Computed values

| Crystal | Symmetry | Theory | Energy cost of exfoliation per unit area (ΔE_exf) [meV Å⁻²] | E_exfoliation [meV/atom] | Ionisation energy of the monolayer [eV] | Electron affinity of the monolayer [eV] |
|---|---|---|---|---|---|---|
| GeB₂O₅ | P1 | r²SCAN+rVV10 | 13.4 | 40 | 8.64 | 2.70 |
| YZnPS | R-3m | r²SCAN+rVV10 | 16.4 | 29 | 6.50 | 5.05 |